When hexagonal LuNiGa [#187] (on the lattice of LaNiGa) is calculated with DFT (PBEsol), the density of states within about 0.2 eV of the Fermi level is 0.786 states/eV per atom, the mean Fermi velocity is 5.075 10⁵ m/s and the largest spin moment on one atom is 0.000 μB.